Simulation summary

Ni substituting for Ag in Li2AgIn (space group F-43m) (1 in 8) was studied in PBEsol, where its density of states N(E) averaged over approximately E_F ± 0.4 eV equals 0.339 states/eV per atom.